First-principles data

Within r2SCAN, a Ga atom (bonded to 4 O; 3.01 Å from the defect) at interstitial H (charge -1; as H on metal; nearest metals Zn at 1.7 Å, Ga at 1.7 Å, Ga at 2.8 Å, Ga at 3.0 Å and Ga at 3.4 Å) in amorphous Ga-Zn-O with Ga:Zn = 2:1 (remark: not checked against measurements; a learned potential made the glass; usually not the lowest form at this charge; without the cell's charged background, about 0.2 eV higher per unit of positive charge; with the core hole its sign may differ) is found to have an initial-state chemical shift of the Ga 1s binding energy from its mean in the defect-free film of 0.30 eV and a Ga 1s BE shift (initial state only, same atom, defective minus pristine) of -0.07 eV.

Within r2SCAN, a Ga atom (neighbours O at 1.81, 1.82, 1.83 and 1.89 Å; nearest metal Ga at 3.14 Å; 2.42 Å from the defect) at interstitial H (charge +1; as a hydroxyl; nearest metals Ga at 2.4 Å, Ga at 2.4 Å, Ga at 2.8 Å, Ga at 3.0 Å and Ga at 3.1 Å) in amorphous Ga-Zn oxide (Ga:Zn = 5:1) (remark: not checked against measurements; a learned potential made the glass; without the cell's charged background, about 0.2 eV higher per unit of positive charge; with the core hole its sign may differ) is found to have an initial-state chemical shift of the Ga 1s binding energy from its mean in the defect-free film of 0.10 eV and a Ga 1s BE shift (initial state only, same atom, defective minus pristine) of 0.54 eV.